Ba3NiTa2O9 [P-3m1]; a test of r2SCAN+U's magnetic order (no splitting calculated); mean altermagnetic spin-splitting energy calculated with the HSE06 hybrid functional: 0.000 eV